First-principles data

[ωB97M-V//ωB97X-D3(BJ)] gas-phase formation of MoCl3F2 and HCl from MoCl4F and HF by protonolysis (remark: this method missed its lab check on activation energies): doublet TS enthalpy relative to isolated reactants (T = 298 K) = 8.4 kJ/mol
[PBE0-D3(BJ)//ωB97X-D3(BJ)] the gas-phase protolysis MoBr4 + N2H4 → Mo(NH2NH)Br3 + HBr (remark: the same calculation in ωB97M-V missed its lab check on activation energies; the saddle lies below the separated products): TS enthalpy relative to isolated reactants (triplet surface, T = 298 K) = -18.0 kJ/mol
[r2SCAN-D4//ωB97X-D3(BJ)] gas-phase oxidative addition Ir(EtCp)(CO) + CH4 → IrH(EtCp)(CH3)(CO) (remark: the same calculation in ωB97M-V missed its lab check on activation energies; strong spin-orbit coupling is left out): TS enthalpy relative to isolated reactants (triplet surface, T = 298 K) = 126.3 kJ/mol
[ωB97M-V//ωB97X-D3(BJ)] gas-phase ligand exchange between WO(C2H5)F3 and Zn(C2H5)2 to form WO(C2H5)2F2 and Zn(C2H5)F (remark: not checked against measurements; the saddle lies below the separated products): activation enthalpy at 298 K relative to the separated reactants on the singlet surface = -5.0 kJ/mol
[ωB97M-V//ωB97X-D3(BJ)] gas-phase protolysis Ni(CH2CHCH2)Cp + CH3CH(CH3)OH → Ni(CH3CH(CH3)O)Cp + CH3CHCH2 (remark: this method missed its lab check on activation energies): TS enthalpy relative to isolated reactants (triplet surface, T = 298 K) = 57.7 kJ/mol
[PBE0-D3(BJ)//ωB97X-D3(BJ)] the gas-phase ligand exchange Rh(C2H5)2Cl + Zn(C2H5)2 → Rh(C2H5)3 + Zn(C2H5)Cl (remark: not checked against measurements; the saddle lies below the separated products): activation enthalpy at 298 K relative to the separated reactants on the singlet surface = -63.1 kJ/mol
[PW6B95-D3(BJ)//ωB97X-D3(BJ)] abstraction reaction RhH(CO)4 + O → Rh(CO)4 + OH in the gas phase (remark: the same calculation in ωB97M-V missed its lab check on activation energies; a lower saddle may exist): TS enthalpy relative to isolated reactants (triplet surface, T = 298 K) = -9.0 kJ/mol
[CCSD(T)//ωB97X-D3(BJ)] gas-phase formation of Ti(CH3)(NH2)2Cl and HCl from Ti(CH3)(NH2)Cl2 and NH3 by protonolysis (remark: the same calculation in ωB97M-V missed its lab check on activation energies; the saddle lies below the separated products; its basis overbinds saddles with such heavy atoms, so the barrier is probably too low): activation enthalpy at 298 K relative to the separated reactants on the singlet surface = 65.8 kJ/mol